First-principles data

Compound & Space group & Method & Result \\
\hline
Rh2PtZn & I-4m2 & r2SCAN meta-GGA & unscreened Drude plasma energy 3.50 eV; minimum Drude plasma frequency over polarization directions 2.84 eV; energy of the lowest plasmon mode 23.18 eV; Q$_{LSP}$ (−ε′/ε″) at 633 nm 0.12; solar energy absorption of an opaque layer 32 %; daylight transmission at 10 nm thickness 13 % \\
NbAs & Cmcm & r2SCAN meta-GGA & unscreened Drude plasma energy 3.31 eV; minimum Drude plasma frequency over polarization directions 3.13 eV; energy of the lowest plasmon mode 20.99 eV; solar energy absorption of an opaque layer 46 %; daylight transmission at 10 nm thickness 22 %; width of the photon-energy range with hyperbolic dispersion 0.00 eV \\
ScMgRuCu & F-43m & r2SCAN meta-GGA & unscreened Drude plasma energy 3.26 eV; energy of the lowest plasmon mode 12.96 eV; Q$_{LSP}$ (−ε′/ε″) at 633 nm 0.35; solar energy absorption of an opaque layer 35 %; daylight transmission at 10 nm thickness 32 %; average interband ε₂ between 800 and 2500 nm 64 \\
Ca2Ni6AlSi & R-3 & r2SCAN meta-GGA & unscreened Drude plasma energy 3.03 eV; minimum Drude plasma frequency over polarization directions 1.67 eV; energy of the lowest plasmon mode 12.23 eV; Q$_{LSP}$ (−ε′/ε″) at 633 nm 0.13; solar energy absorption of an opaque layer 41 %; daylight transmission at 10 nm thickness 28 % \\
Zr$_2$Co$_5$B$_4$ & Fmmm & r2SCAN meta-GGA & unscreened Drude plasma energy 3.19 eV; minimum Drude plasma frequency over polarization directions 2.93 eV; energy of the lowest plasmon mode 18.36 eV; Q$_{LSP}$ (−ε′/ε″) at 633 nm 0.02; solar energy absorption of an opaque layer 44 %; daylight transmission at 10 nm thickness 25 % \\
PdPt$_5$Cu$_6$ & P2/m & r2SCAN meta-GGA & unscreened Drude plasma energy 6.24 eV; minimum Drude plasma frequency over polarization directions 5.82 eV; Q$_{LSP}$ (−ε′/ε″) at 633 nm 0.69; solar energy absorption of an opaque layer 30 %; daylight transmission at 10 nm thickness 28 %; width of the photon-energy range with hyperbolic dispersion 0.00 eV \\
Ba$_3$Rh$_2$Hg$_2$ & C2/m & r2SCAN meta-GGA & unscreened Drude plasma energy 2.20 eV; minimum Drude plasma frequency over polarization directions 2.08 eV; energy of the lowest plasmon mode 7.25 eV; solar energy absorption of an opaque layer 50 %; daylight transmission at 10 nm thickness 32 %; width of the photon-energy range with hyperbolic dispersion 0.00 eV \\
quadruple perovskite PrCu3Mn4O12 & - & r²SCAN+U & unscreened Drude plasma energy 2.05 eV; solar energy absorption of an opaque layer 75 %; daylight transmission at 10 nm thickness 69 %; average interband ε₂ between 800 and 2500 nm 2.2 \\